Simulation summary

## V at an Ta site in a-Ta50N32O18, mean of the per-site values
RPBE on r²SCAN geometries results
remark: not checked against measurements; a learned potential made the glass
substitutional defect formation energy (bulk V and bulk Ta reservoirs): -0.35 eV

## Pd_Al in Al3Ta(110) (Al-terminated, top-plane site)
rev-vdW-DF2 results
remark: this method missed its lab check on pure metals
substitutional energy of Pd at the Al site (μ_Pd and μ_Al from the pure solids): -0.30 eV
impurity segregation energy, E(this site) − E(same site type 5.3 Å deep): 0.00 eV

## P on Ru's site in amorphous Ru50Zr50, mean over sites
RPBE on r²SCAN geometries results
remark: not checked against measurements; a learned potential made the glass
substitutional defect formation energy (bulk P and bulk Ru reservoirs): -1.30 eV

## Pd_Ti defect at a depth of 1.3 Å in Si-terminated C49-TiSi2(021), a < c < b, Pd relaxes away from the substitutional site
BEEF-vdW on rescaled rev-vdW-DF2 geometries results
remark: the same calculation in rev-vdW-DF2 missed its lab check on pure metals; the real surface would probably be partly covered by its own adatoms
substitutional energy of Pd at the Ti site (μ_Pd and μ_Ti from the pure solids): 1.45 eV
impurity segregation energy, E(this site) − E(same site type 4.5 Å deep): -1.09 eV

## Si at an Zr site in a-ZrB2, mean of the per-site values
RPBE on r²SCAN geometries results
remark: not checked against measurements; a learned potential made the glass
substitutional defect formation energy (bulk Si and bulk Zr reservoirs): 2.79 eV

## one Sc atom replacing one Al atom 2.9 Å under the Al-terminated (100) face of NiAl
r²SCAN+rVV10 on rescaled rev-vdW-DF2 geometries results
remark: the same calculation in rev-vdW-DF2 missed its lab check on pure metals; the clean slab may be magnetic
substitutional energy of Sc at the Al site (μ_Sc and μ_Al from the pure solids): 0.53 eV

## Zn_Ni in FM Ni(100) (site depth 3.4 Å)
r²SCAN+rVV10 on rescaled rev-vdW-DF2 geometries results
remark: the same calculation in rev-vdW-DF2 missed its lab check on pure metals
Zn-for-Ni substitutional energy E_subst (reference states: pure solid Zn, pure ferromagnetic solid Ni): -0.38 eV
impurity segregation energy, E(this site) − E(same site type 5.2 Å deep): 0.03 eV

## Al/Co-terminated CoAl(110) with one Co atom 2.1 Å below the surface replaced by Ir
r²SCAN+rVV10 on rescaled rev-vdW-DF2 geometries results
remark: the same calculation in rev-vdW-DF2 missed its lab check on pure metals; the slab may have a lower magnetic state
Ir-for-Co substitutional energy E_subst (reference states: pure solid Ir, pure ferromagnetic solid Co): -0.88 eV
impurity segregation energy, E(this site) − E(same site type 4.1 Å deep): -0.01 eV

## Y at an W site in a-W2C, mean of the per-site values
r2SCAN meta-GGA results
remark: not checked against measurements; a learned potential made the glass
substitutional defect formation energy (bulk Y and bulk W reservoirs): -0.14 eV

## Ga in place of one Sc atom 4.8 Å below the Sc-terminated ScSi(010) surface, axes c < a < b
r²SCAN+rVV10 on rescaled rev-vdW-DF2 geometries results
remark: the same calculation in rev-vdW-DF2 missed its lab check on pure metals; run without spin, though it may be magnetic
substitution energy E_sub with GaH3 gas minus 3/2 H2 as the Ga reservoir and solid Sc as the Sc reservoir: 1.61 eV

## one W atom filling a single Si vacancy 0.7 Å beneath the Si/Ti-terminated (210) facet of TiSi, axes labelled so that b < c < a
rev-vdW-DF2 results
remark: this method missed its lab check on pure metals
substitutional energy of W at the Si site (μ_W and μ_Si from the pure solids): 2.97 eV
impurity segregation energy, E(this site) − E(same site type 5.0 Å deep): -0.19 eV

## Rh_W defect 3.1 Å below the W(100) surface
BEEF-vdW on rescaled rev-vdW-DF2 geometries results
remark: the same calculation in rev-vdW-DF2 missed its lab check on pure metals
substitutional energy of Rh at the W site (μ_Rh and μ_W from the pure solids): 0.98 eV
impurity segregation energy, E(this site) − E(same site type 4.6 Å deep): 0.25 eV

## Ir_Al in CuAl2(001) (θ phase, Al termination, depth 2.3 Å)
RPBE on rescaled rev-vdW-DF2 geometries results
remark: the same calculation in rev-vdW-DF2 missed its lab check on pure metals
substitutional energy of Ir at the Al site (μ_Ir and μ_Al from the pure solids): -0.65 eV
impurity segregation energy, E(this site) − E(same site type 4.7 Å deep): -0.05 eV

## B at an Cu site in a-Cu50Zr50, mean of the per-site values
r2SCAN meta-GGA results
remark: not checked against measurements; a learned potential made the glass
substitutional defect formation energy (bulk B and bulk Cu reservoirs): -0.28 eV

## ZrSi2(021) slab with one Ti atom substituted at the Zr site 1.1 Å below its Si-terminated surface, b > a > c
RPBE on rescaled rev-vdW-DF2 geometries results
remark: the same calculation in rev-vdW-DF2 missed its lab check on pure metals
substitutional energy of Ti at the Zr site (μ_Ti and μ_Zr from the pure solids): 0.51 eV
impurity segregation energy, E(this site) − E(same site type 4.6 Å deep): -0.02 eV

## Si/Ti-terminated Ti5Si3(0001) with one Ti atom 5.1 Å below the surface replaced by Ge, optimized geometry has Ge off its nominal site
rev-vdW-DF2 results
remark: this method missed its lab check on pure metals
substitutional energy of Ge at the Ti site (μ_Ge and μ_Ti from the pure solids): 2.28 eV

## Zr in place of one Si atom 2.7 Å below the Si-terminated IrSi(011) surface, axes b < a < c
RPBE on rescaled rev-vdW-DF2 geometries results
remark: the same calculation in rev-vdW-DF2 missed its lab check on pure metals; a whole plane shifted sideways, so it may depend on the slab's size
substitutional energy of Zr at the Si site (μ_Zr and μ_Si from the pure solids): 0.02 eV

## Nb on Ta's site in amorphous Ir45Ta55, mean over sites
PBEsol on r²SCAN geometries results
remark: not checked against measurements; a learned potential made the glass; only 2 sites gave a value
substitutional defect formation energy (bulk Nb and bulk Ta reservoirs): 0.11 eV

## Zr_Ru defect 2.3 Å below the Ru(10-11) surface
r²SCAN+rVV10 on rescaled rev-vdW-DF2 geometries results
remark: the same calculation in rev-vdW-DF2 missed its lab check on pure metals
substitutional energy of Zr at the Ru site (μ_Zr and μ_Ru from the pure solids): -0.69 eV
impurity segregation energy, E(this site) − E(same site type 4.4 Å deep): -0.25 eV

## K on Ta's site in amorphous Ru37Ta37N26, mean over sites
r2SCAN meta-GGA results
remark: not checked against measurements; a learned potential made the glass; only 2 sites gave a value
substitutional defect formation energy (bulk K and bulk Ta reservoirs): 3.34 eV

## TiN(100) surface with one top-plane N atom replaced by Cu, optimized geometry has Cu off its nominal site
rev-vdW-DF2 results
remark: this method missed its lab check on pure metals
E_f(Cu_N) with μ_Cu from bulk Cu and μ_N = E(NH3, g) − 3/2 E(H2): 2.71 eV

## one substitutional niobium atom on the molybdenum sublattice 4.6 Å beneath the Mo/Si-terminated (110) facet of tetragonal-phase MoSi2
rev-vdW-DF2 results
remark: this method missed its lab check on pure metals
substitutional energy of Nb at the Mo site (μ_Nb and μ_Mo from the pure solids): 0.18 eV

## Nb in place of one Pd atom in the top plane of the Pd(100) surface
r²SCAN+rVV10 on rescaled rev-vdW-DF2 geometries results
remark: the same calculation in rev-vdW-DF2 missed its lab check on pure metals
substitutional energy of Nb at the Pd site (μ_Nb and μ_Pd from the pure solids): -1.96 eV
impurity segregation energy, E(this site) − E(same site type 3.9 Å deep): 1.02 eV

## Ni/Si-terminated NiSi(010) with one Si atom 5.0 Å below the surface replaced by Zr, shortest axis b, longest axis c
RPBE on rescaled rev-vdW-DF2 geometries results
remark: the same calculation in rev-vdW-DF2 missed its lab check on pure metals
substitutional energy of Zr at the Si site (μ_Zr and μ_Si from the pure solids): 0.91 eV

## Ti_Mo defect 5.2 Å below the Mo(111) surface
RPBE on rescaled rev-vdW-DF2 geometries results
remark: the same calculation in rev-vdW-DF2 missed its lab check on pure metals
substitutional energy of Ti at the Mo site (μ_Ti and μ_Mo from the pure solids): -0.53 eV

## In in place of one Co atom 3.8 Å below the Co/Si-terminated CoSi2(110) surface
r²SCAN+rVV10 on rescaled rev-vdW-DF2 geometries results
remark: the same calculation in rev-vdW-DF2 missed its lab check on pure metals
reaction energy for substituting In for Co, consuming InH3(g) and releasing 3/2 H2(g) and ferromagnetic Co(s): 1.76 eV

## Pd in place of one Nb atom 3.3 Å below the Si-terminated NbSi2(10-12) surface
r²SCAN+rVV10 on rescaled rev-vdW-DF2 geometries results
remark: the same calculation in rev-vdW-DF2 missed its lab check on pure metals
substitutional energy of Pd at the Nb site (μ_Pd and μ_Nb from the pure solids): 1.55 eV
impurity segregation energy, E(this site) − E(same site type 4.1 Å deep): -0.42 eV

## In at an Ru site in a-Ru70Ta30, mean of the per-site values
RPBE on r²SCAN geometries results
remark: not checked against measurements; a learned potential made the glass
substitutional defect formation energy (bulk In and bulk Ru reservoirs): 1.00 eV

## Sn in place of one Ti atom in the top plane of the Ti(0001) surface
r²SCAN+rVV10 on rescaled rev-vdW-DF2 geometries results
remark: the same calculation in rev-vdW-DF2 missed its lab check on pure metals; magnetic, but relaxed without spin
E_f(Sn_Ti) with μ_Sn from solid α-Sn and μ_Ti from solid Ti: -2.59 eV

## Sn at an Ni site in a-Ni50Zr50, mean of the per-site values
PBEsol on r²SCAN geometries results
remark: not checked against measurements; a learned potential made the glass; only 2 sites gave a value
substitutional defect formation energy (bulk Sn and bulk Ni reservoirs): 0.45 eV

## B at an Ta site in a-TaB2, mean of the per-site values
PBEsol on r²SCAN geometries results
remark: not checked against measurements; a learned potential made the glass
substitutional defect formation energy (bulk B and bulk Ta reservoirs): 3.20 eV

## Pd at an Ti site in a-TiSi, mean of the per-site values
r2SCAN meta-GGA results
remark: not checked against measurements; a learned potential made the glass
substitutional defect formation energy (bulk Pd and bulk Ti reservoirs): 0.55 eV